According to GGA-PBEsol, a (10-10) film of MgAl₂B₆ (approximately 14 Å in thickness, {11-20}-oriented in the parent hexagonal frame, gallium in place of the outermost aluminum) has a work function of 4.85 eV.